Computed values

Task: estimate the LAK on r2SCAN geometries result for a Ga atom (bonded to 4 O; 2.30 Å from the defect) at an O vacancy (charge +2; the missing O was bonded to 1 In, 2 Ga and 1 Zn; nearest metals Ga at 2.3 Å, In at 2.4 Å, Ga at 2.5 Å, Ga at 2.8 Å and Zn at 2.9 Å) in glassy InGaZnO4 (remark: such values missed their lab check; a learned potential made the glass).
Answer: ⁷¹Ga C_Q 38.1 MHz